Simulation summary

At the DFT-r2SCAN level, W$_2$GeP (P4mm) shows a heat of formation of -0.05 eV per atom.

According to r2SCAN+D3(BJ), SnCl3 (C2/m) (at 2 GPa) (remark: doubtful: the cells may differ in a second way, such as a distortion that only some of them made, so their differences needn't come from the stated change) has a cell volume per atom of 27.9 Å³ per atom.

At the DFT-PBEsol level, MoNbSi (Fmmm) (remark: without LO-TO splitting) shows a highest optical phonon frequency at Γ of 459 1/cm.

At the DFT-PBEsol level, Al$_5$GaPAs$_5$ (P3m1) (biaxial ε$_∥$ = +1.2%, (0001) plane) shows a lowest zone-centre optic mode frequency (negative when imaginary) of 41.86 1/cm.

According to DFT-PBEsol, Ga$_3$RuBa (I4mm) has a heat of formation of -0.26 eV per atom.

At the r2SCAN+SOC level, Cu2AlS3 (Cm) shows a computed electronic band gap of 0.00 eV.

At the DFT-r2SCAN level, V$_8$WMn$_3$ (P-4m2) (remark: doubtful) shows a DOS within ~0.4 eV of E$_F$ of 0.939 states/eV per atom, a spin polarization P close to the Fermi level of 12.10 %, a highest zone-center phonon frequency of the computed cell of 421.5 1/cm, a maximum local spin moment of 3.476 Bohr magnetons and an excess enthalpy over a mechanical mixture of Fd-3m WV$_2$ and Fd-3m MnV$_2$ of 17.50 meV/atom.

According to DFT-HSE06, Cu$_3$Li (Pm-3m) has a DOS within ~0.2 eV of E$_F$ of 0.294 states/eV per atom.

At the PET-OMAD-S (machine-learned potential) level, PdSrTe (I4$_1$md) shows a heat of formation of -1.12 eV per atom.

According to DFT-r2SCAN, La6InAgZn4 (I4/mmm) (-1.2% uniaxial strain along [001]) has a cell volume per atom of 27.4 Å³ per atom.

According to PET-OMat-S (machine-learned potential), Ni2CuIn (I4/mmm) has a cell volume per atom of 13.3 Å³ per atom.

According to DFT-HSE06, MoNb$_2$Ti (F-43m) has a cell volume per atom of 16.7 Å³ per atom.